Compound, Symmetry, Method, Theoretical band gap [eV]
AlZnSbTe, "R3m, no. 160", HSE06, 2.05